DFT results

1. SiO2/Si0.75Ge0.25(001) stack with the Si0.75Ge0.25 coherently strained to silicon, O atom (bonded to 2 Si at 1.65 Å with an angle of 150°; 3.8 Å from the defect's centre; 0.2 Å into the Si0.75Ge0.25 from the interface) at interstitial H (charge +1; 3.8 Å into the Si0.75Ge0.25 from the interface) in a stack: r²SCAN ΔSCF on HSE06 geometries (remark: atoms' shifts narrowly missed their lab check; one small model of the interface; the alloy is an ordered stand-in) core-level O 1s binding-energy shift (relative to the same atom without the defect) 0.40 eV
2. cubic hafnium(IV) carbide (HfC) in Fm-3m, cubic, anion-centered coherent twin boundary (CTB) on (111): DFT-r2SCAN (remark: rough) expansion normal to the fault 0.20 Å